First-principles data

Task: estimate the GGA-PBE result for B2 YMg in Pm-3m.
Answer: density 3.42 g/cm³, energy above competing phases -24 meV/atom, cohesive energy 2.95 eV/atom and states at Fermi level 1.42 per eV per atom

Task: estimate the r2SCAN+rVV10 result for Sr2SeCl2 in P-3m1.
Answer: density 3.72 g/cm³, energy above competing phases 35 meV/atom and cohesive energy 4.52 eV/atom

Q: What does r2SCAN+U give for CsCoCl3 (cesium cobalt chloride) in P6_3/mmc?
A: The density is 3.58 g/cm³.

Q: What does r2SCAN+rVV10 give for half-Heusler TaCoSn?
A: The density is 11.59 g/cm³, the energy above competing phases is -129 meV/atom and the cohesive energy is 5.87 eV/atom.